B3LYP-D4/C-PCM predicts that the second intermediate in the aqueous cleavage of the Ge-Si bond of GeH(SiH3)F-SiH3 (a cluster model of SiGe) by F⁻ (3 further explicit waters, etchant at 1 mol/L, associative path; at this point: with the bond broken and a new group on the center) has a d(Ge–Si) for the bond to the leaving group of 4.502 Å, a d(Ge–O) of the new bond of 2.169 Å and an angle between the newly formed bond and the leaving-group bond of 43 deg.